A neutral Si vacancy (site 2 of 2) in Si2GeN4 (P21/m) (28-atom cell, from the pure elements) was studied in PET-OMat-S (machine-learned potential), where its E_form equals 11.28 eV.
A (110) slab of MoRu2Al intermetallic (Fm-3m) (4.3 Å slab) was studied in PBEsol, where its γ_surf equals 2.37 J/m^2.
Within LDA, a sheet of W3MoS6Se2 (Cm) (2 layers) (remark: doubtful) is found to have an electron affinity (EA) of 4.70 eV.
Within PBE, the (100) surface of WMoGe2Si2 (C2/m) (16.2 Å film) is found to have an avg. NN distance r_NN of 2.626 angstrom, a vertical distance between the film's topmost and bottommost nuclei of 15.05 angstrom and a shortest interatomic contact of 2.529 angstrom.
Within PBE+D3(BJ), a (001) slab of Rb5H4Cl (I4/mmm) (9.3 Å slab) (remark: doubtful: it includes the strain energy of another functional's geometry) is found to have a γ_surf of 0.16 J/m^2.
PdPt7GeSi7 (P1) was studied in PBE, where its D(E) averaged from about 0.4 eV below to about 0.4 eV above E_F equals 0.259 states/eV per atom.
Within r²SCAN+rVV10, a (100) slab of ordered Si0.5Sn0.5 (Ama2) (hydrogen-terminated film, 6.3 Å thick) is found to have an electron affinity (EA) of 3.38 eV.
InAu2BiSb2 (R3m) was studied in PET-OMat-S (machine-learned potential), where its compression modulus equals 60 GPa.
Within PBE, a (110) slab of zinc blende Si0.5Ge0.5 (hydrogen-terminated film, 11.9 Å thick) is found to have a distance between the slab's top and bottom atomic planes, not counting H of 9.851 angstrom and a smallest separation between two non-hydrogen atoms of 2.409 angstrom.
The (110) surface of rock-salt NaBr (Fm-3m) (10.5 Å film) was studied in r²SCAN, where its γ_surf equals 0.33 J/m^2. As measured, NaBr (Fm-3m) has a surface energy of 0.178 J/m² ((001) face, extrapolated to 0 K, cleavage or contact angle).
Within PBE+D3(BJ), a (11-20) slab of Be2Cd2HgTe5 (beryllium cadmium mercury telluride) (R3m) (4.3 Å slab) (remark: doubtful: it includes the strain energy of another functional's geometry) is found to have a γ_surf of 0.36 J/m^2.
Within PBE, LaGaO3 (lanthanum gallium oxide) (Imma) is found to have an enthalpy of formation of -2.68 eV atom⁻¹.
A (11-20) slab of ordered MgS0.5Se0.5 (R3m) (8.3 Å slab) was studied in HSE06@PBE, where its VBM depth below vacuum equals 6.93 eV.
A neutral antimony vacancy (VSb) in PbSb2O3S3 (Cm) (supercell of 27 atoms) was studied in r²SCAN, where its net spin magnetic moment per cell equals 1 μB and its maximum atom-resolved spin moment equals 0.224 μB.
In2GaAs3 (Cm) was studied in SevenNet-l3i5 (machine-learned potential), where its average volume per atom equals 27.6 Å3/atom.
SnGe2SeTe2 (Cm) was studied in PBEsol, where its a-axis lattice constant equals 7.369 angstrom, its unit-cell edge length b equals 4.175 angstrom, its c equals 10.24 angstrom, its crystal density equals 6.307 g/cm³, its avg. NN distance r_NN equals 2.787 angstrom and its cell angle beta (conventional cell) equals 90.58 deg.
A manganese substitutional on aluminum (MnAl) (site 2 of 3) in ordered Ga0.5Al0.5N (P3m1) (substitution level 1/12) was studied in vdW-DF-C09 (remark: doubtful: it includes the strain energy of another functional's geometry), where its substitution energy equals 3.70 eV.
tistarite (Ti2O3) was studied in PBE+rVV10L (remark: doubtful: it includes the strain energy of another functional's geometry), where its enthalpy of formation equals -2.99 eV atom⁻¹. Experimentally, Ti2O3 (R-3c) has a formation enthalpy of -1520.9 kJ/mol (β, 298 K).
Within optB86b-vdW, a (001) slab of rutile SnO2 (P4_2/mnm) (6.5 Å slab) is found to have a VBM depth below vacuum of 7.05 eV. Experimentally, SnO2 (P42/mnm) has an ionisation energy of 8.6 eV.
Within HSE06@PBE, SnGeSeTe (R3m) is found to have a calculated E_g of 0.63 eV.
Within PBE, an arsenic substitutional on germanium (AsGe) (next to 1 Ge and 3 Sn) in ordered Sn0.25Ge0.75 (R3m) (substitution level 1/21) is found to have an a-axis lattice constant of 4.249 angstrom, a c of 20.91 angstrom, an average distance from the dopant site to its 4 nearest neighbors of 2.652 angstrom and a ΔV/V (per-atom volumes) of 0.862 %.
Within r²SCAN, a neutral Ga interstitial in Cu2ScGaO4 (P-3m1) (32-atom cell) is found to have a calculated gap between the highest occupied and lowest unoccupied levels of 0.000 eV.
Within r²SCAN, a neutral titanium vacancy (VTi) in fcc Ti (supercell of 27 atoms) is found to have a mean outward NN displacement Δr around the defect of 0.062 angstrom and a maximum host-atom displacement of 0.062 angstrom.
Within HSE06, a (10-10) slab of Pb2SnSeTe2 (P-3m1) (15.7 Å slab) is found to have an electron affinity (EA) of 3.83 eV.